Computed values

Within MACE-MPA-0 (machine-learned potential), Hf₄MoN₅ in R3̄m, no. 166 (remark: without LO-TO splitting) is found to have a highest zone-center phonon frequency of 470 cm⁻¹.
Dion–Jacobson layered perovskite CsLaNb₂O₇ (uniaxial ε_[100] = +2%, ε_⊥ = 0) was studied in RPBE, where its mean electron effective mass equals 0.51 electron masses.
LaB₅C in P4mm, no. 99 was studied in DFT-LDA, where its density of states at the Fermi level equals 0.203 states/eV per atom.
YLuSi₂O₇ in C2, no. 5 was studied in LAK, where its mean electron effective mass equals 0.51 electron masses.
Within r2SCAN meta-GGA, TaSbO₅ in Pmc2₁, no. 26 is found to have a volume of 13.7 Å³ per atom.
Within DFT (PBE), LaZrNO₂ in Pmma, no. 51 (remark: doubtful) is found to have a hole mass (harmonic mean over directions) of 0.637 m_e.
Within DFT (PBE), RuWMo₂ in Fm3̄m, no. 225 (lattice fixed to that of NbWMo₂) is found to have a density of states within about 0.2 eV of the Fermi level of 1.434 states/eV per atom, a mean Fermi velocity of 3.303 10⁵ m/s, a shear modulus (Hill average) of 70.57 GPa, a Young's modulus (Hill average) of 190.9 GPa, an elastic constant C11 of 290.6 GPa and an elastic constant C12 of 177.6 GPa.
ordered Ga₀.₈Al₀.₂P in Cm, no. 8 ((001) in-plane biaxial strain of -1%) was studied in DFT (PBE), where its computed band gap equals 1.57 eV.
Within PBE+U, Rb₂CaNiF₆ in R3̄m, no. 166 is found to have a lattice constant a of 6.194 Å and a lattice constant c of 30.94 Å.
Within DFT (PBEsol), ScAuGa in P6₃mc, no. 186 ((0001) in-plane biaxial strain of +0.8%) is found to have a density of states within about 0.2 eV of the Fermi level of 0.693 states/eV per atom.
ordered MnSe₀.₅Te₀.₅ in P2/m, no. 10 (-3% [001] uniaxial strain) was studied in r2SCAN meta-GGA, where its longest distance from Se to its first shell of neighbours equals 2.844 Å and its mean transverse strain equals 0.728 %.
Within DFT (PBE), SrInSi2 in P4/mmm (at 0.5 GPa) (remark: doubtful) is found to have a mean Fermi velocity of 7.360 10⁵ m/s.